DFT results

At the B3LYP-D4/C-PCM level, the second transition state in the aqueous cleavage of the Si-O bond of Si(OH)3-OSi(CH3)3 (a cluster model of a silylated oxide or low-k film) by water (helped by H3PO4) (3 further explicit waters, etchant at 1 mol/L, associative path; at this point: 2 H transfers) shows a Si-O distance (bond to the leaving group) of 1.825 Å and a magnitude of the imaginary frequency of 670 cm-1.
At the B3LYP-D4/C-PCM level, the first transition state in the aqueous cleavage of the Si-O bond of Si(OSiH3)2(OH)-OH (a cluster model of SiO2) by OH⁻ (3 further explicit waters, etchant at 1 mol/L, associative path; at this point: Si-O forms and H transfer) shows a Si-O distance (bond to the leaving group) of 1.650 Å, a magnitude of the imaginary frequency of 196 cm-1, a Si-O distance (forming bond) of 2.362 Å and an angle between the forming bond and the bond to the leaving group of 82 degrees.
At the B3LYP-D4/C-PCM level, the fourth intermediate in the aqueous cleavage of the Si-O bond of SiF3-OSi(OH)3 (a cluster model of SiO2) by F⁻ (4 further explicit waters, etchant at 1 mol/L, associative path; at this point: adduct) shows a Si-O distance (bond to the leaving group) of 1.920 Å.
At the B3LYP-D4/C-PCM level, the first intermediate in the aqueous cleavage of the Si-O bond of Si(OH)3-OB(OH)2 (a cluster model of borosilicate glass) by two HF (3 further explicit waters, etchant at 1 mol/L, its parts already together, associative path; at this point: adduct) shows a Si-O distance (bond to the leaving group) of 1.764 Å, a Si-F distance (new bond) of 1.731 Å and an angle between the new bond and the bond to the leaving group of 177 degrees.
At the B3LYP-D4/C-PCM level, the first transition state in aqueous cleavage of the Si-O bond of Si(CH3)(OH)2-OSiH3 (cluster model of a low-k organosilicate) by HF2⁻ (no further explicit waters, etchant at 1 mol/L, associative path; at this point: Si-F forms) shows a Si-O distance (bond to the leaving group) of 1.707 Å, a magnitude of the imaginary frequency of 111 cm-1, a Si-F distance (forming bond) of 2.121 Å and an angle between the forming bond and the bond to the leaving group of 175 degrees.
According to ωB97X-D3(BJ), the protonolysis reaction Si(OCH3)2(OH)2(g) + H2O(g) → Si(OCH3)(OH)3(g) + CH3OH(g) has a Si-O distance (new bond in the first product) of 1.64 Å, a Si-O Mayer bond order (new bond in the first product) of 1.26, a Hirshfeld charge on the Si in the first product of 0.56 e, a H-O distance (new bond in the second product) of 0.96 Å and a H-O Mayer bond order (new bond in the second product) of 0.98.